According to PET-OMat-S (machine-learned potential), Ru₄IrPtNi₂Al₈ in Fmm2 has an isotropic shear modulus μ (Hill approximation) of 101.9 GPa, an aggregate Young's modulus Y (VRH) of 259.0 GPa, a maximum zone-centre phonon frequency ω_max of the modelled cell of 393.5 cm^-1, an energy relative to the composition-weighted average of Ru₂PtNiAl₄ and Ru₂IrNiAl₄ in their Pmm2 forms of 3.114 meV atom⁻¹, a VRH Poisson's ratio of 0.271 and an aggregate compressional wave velocity VP of 6.086 km/s.
According to PET-MAD-S 1.6 (machine-learned potential), Y₆GaAs₂ in P6̄2m (remark: doubtful: the cell is unstable against strain in DFT) has an isotropic shear modulus μ (Hill approximation) of 33.57 GPa, an aggregate Young's modulus Y (VRH) of 85.54 GPa, a C11 of 102.0 GPa, a C12 of 50.53 GPa, a C13 of 42.22 GPa and a C33 of 94.80 GPa.
At the PET-OMAD-S (machine-learned potential) level, Cd2Be4Se5S in P1 shows an isotropic shear modulus μ (Hill approximation) of 34.70 GPa, an aggregate Young's modulus Y (VRH) of 88.87 GPa, a maximum zone-centre phonon frequency ω_max of the modelled cell of 525.3 cm^-1, an energy relative to the composition-weighted average of CdBe₂S₃ and CdBe₂Se₃ in their Cc forms of 3.595 meV atom⁻¹, a VRH Poisson's ratio of 0.281 and an aggregate compressional wave velocity VP of 4.823 km/s.
According to SevenNet-l3i5 (machine-learned potential), Cs₂Ag₄BrCl₅ in Amm2 has an isotropic shear modulus μ (Hill approximation) of 4.14 GPa, an aggregate Young's modulus Y (VRH) of 10.68 GPa, a maximum zone-centre phonon frequency ω_max of the modelled cell of 221.4 cm^-1, an energy relative to the composition-weighted average of CsAg₂Br₃ and CsAg₂Cl₃ in their Cmcm forms of -1.966 meV atom⁻¹, a VRH Poisson's ratio of 0.290 and an aggregate compressional wave velocity VP of 1.902 km/s.
At the MACE-MPA-0 (machine-learned potential) level, Zr4GaCo in I422 shows an isotropic shear modulus μ (Hill approximation) of 26.07 GPa, an aggregate Young's modulus Y (VRH) of 72.13 GPa, a VRH Poisson's ratio of 0.384, an aggregate compressional wave velocity VP of 4.426 km/s, a S-wave velocity of the polycrystalline material of 1.924 km/s and a Debye temperature (elastic) of 240.8 K.
According to MACE-MPA-0 (machine-learned potential), Ti₂TaMo₂ in R3̄m has an isotropic shear modulus μ (Hill approximation) of 66.48 GPa, an aggregate Young's modulus Y (VRH) of 178.6 GPa, a C11 of 272.9 GPa, a C12 of 141.0 GPa, a C13 of 152.7 GPa and a C33 of 267.2 GPa.
At the SevenNet-l3i5 (machine-learned potential) level, V₆Cr₄MoIn in Immm shows an isotropic shear modulus μ (Hill approximation) of 52.76 GPa, an aggregate Young's modulus Y (VRH) of 145.9 GPa, a maximum zone-centre phonon frequency ω_max of the modelled cell of 303.4 cm^-1, an energy relative to the composition-weighted average of V₆Cr₅In and V₆Mo₅In in their Immm forms of 5.490 meV atom⁻¹, a VRH Poisson's ratio of 0.382 and an aggregate compressional wave velocity VP of 6.165 km/s.
According to MACE-MPA-0 (machine-learned potential), Cr₃FeCo₈ in Cm has an isotropic shear modulus μ (Hill approximation) of 107.1 GPa, an aggregate Young's modulus Y (VRH) of 276.5 GPa, a maximum zone-centre phonon frequency ω_max of the modelled cell of 252.6 cm^-1, an energy relative to the composition-weighted average of CrCo₂ and FeCo₂ in their Cmcm forms of 10.53 meV atom⁻¹, a VRH Poisson's ratio of 0.290 and an aggregate compressional wave velocity VP of 6.426 km/s.
According to r2SCAN, inverse perovskite Ba₃PbO has an isotropic shear modulus μ (Hill approximation) of 27.15 GPa, an aggregate Young's modulus Y (VRH) of 66.04 GPa, a C11 of 72.34 GPa, a C12 of 22.00 GPa, a C44 of 28.56 GPa and a VRH Poisson's ratio of 0.216.
At the Stillinger-Weber (force field) level, CdZn₃STe₃ in Amm2 shows an isotropic shear modulus μ (Hill approximation) of 24.90 GPa, an aggregate Young's modulus Y (VRH) of 65.47 GPa, a maximum zone-centre phonon frequency ω_max of the modelled cell of 408.6 cm^-1, a VRH Poisson's ratio of 0.315, an aggregate compressional wave velocity VP of 4.100 km/s and a S-wave velocity of the polycrystalline material of 2.131 km/s.
According to r2SCAN, AgZnCdAlS4 in I-4 has an isotropic shear modulus μ (Hill approximation) of 23.16 GPa, an aggregate Young's modulus Y (VRH) of 62.61 GPa, a maximum zone-centre phonon frequency ω_max of the modelled cell of 430.3 cm^-1, an energy relative to the composition-weighted average of AgZn₂AlS₄ and AgCd₂AlS₄ in their I4̄2m forms of -2.960 meV atom⁻¹, a VRH Poisson's ratio of 0.352 and an aggregate compressional wave velocity VP of 4.901 km/s.
According to MACE-MPA-0 (machine-learned potential), FeCoPd₂AsP in I2₁2₁2₁ has an isotropic shear modulus μ (Hill approximation) of 50.56 GPa, an aggregate Young's modulus Y (VRH) of 138.4 GPa, a maximum zone-centre phonon frequency ω_max of the modelled cell of 355.2 cm^-1, an energy relative to the composition-weighted average of FeCoPd₂P₂ and FeCoPd₂As₂ in their P4̄m2 forms of 2.631 meV atom⁻¹, a VRH Poisson's ratio of 0.369 and an aggregate compressional wave velocity VP of 5.193 km/s.
At the MACE-MPA-0 (machine-learned potential) level, Ba3SrCu2O6 in C2 shows an isotropic shear modulus μ (Hill approximation) of 43.78 GPa, an aggregate Young's modulus Y (VRH) of 112.2 GPa, a maximum zone-centre phonon frequency ω_max of the modelled cell of 457.4 cm^-1, an energy relative to the composition-weighted average of Ba₂CuO₃ and Sr₂CuO₃ in their Immm forms of 16.60 meV atom⁻¹, a VRH Poisson's ratio of 0.282 and an aggregate compressional wave velocity VP of 4.939 km/s.
According to PET-OMat-S (machine-learned potential), Cs₂LiSb in Cmcm has an isotropic shear modulus μ (Hill approximation) of 4.37 GPa, an aggregate Young's modulus Y (VRH) of 11.62 GPa, a VRH Poisson's ratio of 0.330, an aggregate compressional wave velocity VP of 2.171 km/s, a S-wave velocity of the polycrystalline material of 1.092 km/s and a Debye temperature (elastic) of 102.7 K.
According to EAM (force field), Pd3Al in P4/mbm (remark: doubtful) has an isotropic shear modulus μ (Hill approximation) of 43.57 GPa, an aggregate Young's modulus Y (VRH) of 119.4 GPa, a maximum zone-centre phonon frequency ω_max of the modelled cell of 291.1 cm^-1, a VRH Poisson's ratio of 0.370, an aggregate compressional wave velocity VP of 4.720 km/s and a S-wave velocity of the polycrystalline material of 2.143 km/s.
At the Stillinger-Weber (force field) level, Hg2ZnSTe2 in I-4m2 shows an isotropic shear modulus μ (Hill approximation) of 17.27 GPa, an aggregate Young's modulus Y (VRH) of 46.54 GPa, a C11 of 72.32 GPa, a C12 of 35.62 GPa, a C13 of 42.99 GPa and a C33 of 71.04 GPa.
According to SevenNet-l3i5 (machine-learned potential), Ta₂Mo in P4/nmm has an isotropic shear modulus μ (Hill approximation) of 28.18 GPa, an aggregate Young's modulus Y (VRH) of 80.81 GPa, a C11 of 257.3 GPa, a C12 of 183.1 GPa, a C13 of 175.0 GPa and a C33 of 254.9 GPa.
At the MACE-MPA-0 (machine-learned potential) level, cubic calcium metasilicate perovskite shows an isotropic shear modulus μ (Hill approximation) of 169.8 GPa, an aggregate Young's modulus Y (VRH) of 406.9 GPa, a C11 of 369.2 GPa, a C12 of 152.3 GPa, a C44 of 229.3 GPa and a VRH Poisson's ratio of 0.198.
At the SevenNet-0 (machine-learned potential) level, CoPTe in Pbca shows an isotropic shear modulus μ (Hill approximation) of 31.91 GPa, an aggregate Young's modulus Y (VRH) of 86.02 GPa, a maximum zone-centre phonon frequency ω_max of the modelled cell of 335.3 cm^-1, a VRH Poisson's ratio of 0.348, an aggregate compressional wave velocity VP of 4.354 km/s and a S-wave velocity of the polycrystalline material of 2.104 km/s.
At the PET-OMat-S (machine-learned potential) level, Fe₂Ru₃CoAl₆ in Amm2 shows an isotropic shear modulus μ (Hill approximation) of 79.50 GPa, an aggregate Young's modulus Y (VRH) of 208.1 GPa, a maximum zone-centre phonon frequency ω_max of the modelled cell of 357.6 cm^-1, an energy relative to the composition-weighted average of Fe₅CoAl₆ and Ru₅CoAl₆ in their Cmmm forms of -3.322 meV atom⁻¹, a VRH Poisson's ratio of 0.309 and an aggregate compressional wave velocity VP of 6.466 km/s.
At the MACE-MPA-0 (machine-learned potential) level, CuBiO3 in Pnma shows an isotropic shear modulus μ (Hill approximation) of 37.99 GPa, an aggregate Young's modulus Y (VRH) of 97.67 GPa, a VRH Poisson's ratio of 0.285, an aggregate compressional wave velocity VP of 3.950 km/s, a S-wave velocity of the polycrystalline material of 2.165 km/s and a Debye temperature (elastic) of 304.6 K.
According to PET-MAD-S 1.6 (machine-learned potential), ZrRhAs in F4̄3m has an isotropic shear modulus μ (Hill approximation) of 52.23 GPa, an aggregate Young's modulus Y (VRH) of 140.1 GPa, a C11 of 194.1 GPa, a C12 of 123.3 GPa, a C44 of 67.79 GPa and a VRH Poisson's ratio of 0.341.
According to EAM (force field), Pt₈AgAu in P2/m has an isotropic shear modulus μ (Hill approximation) of 50.51 GPa, an aggregate Young's modulus Y (VRH) of 141.0 GPa, a maximum zone-centre phonon frequency ω_max of the modelled cell of 192.4 cm^-1, an energy relative to the composition-weighted average of Pt₄Ag and Pt₄Au in their R3̄m forms of -4.057 meV atom⁻¹, a VRH Poisson's ratio of 0.395 and an aggregate compressional wave velocity VP of 3.801 km/s.
At the MACE-MPA-0 (machine-learned potential) level, Zr₄Pd₃PtGe₄ in Pm shows an isotropic shear modulus μ (Hill approximation) of 76.06 GPa, an aggregate Young's modulus Y (VRH) of 196.2 GPa, a maximum zone-centre phonon frequency ω_max of the modelled cell of 232.3 cm^-1, an energy relative to the composition-weighted average of ZrPtGe and ZrPdGe in their Pnma forms of -2.248 meV atom⁻¹, a VRH Poisson's ratio of 0.290 and an aggregate compressional wave velocity VP of 5.253 km/s.